When hcp Tm (P63/mmc) is calculated with optB88-vdW (remark: 4f moments left out), the spin contribution to the Tm magnetic moment is 0.00 Bohr magnetons. Experiment gives it an ordered moment of 7 μB (hexagonal, for Tm, neutron diffraction).